Computed values

According to DFT (PBE), the (001) surface of MoPt2-type VPt2 [Immm] (8.4 Å film) has a WF of 5.16 eV.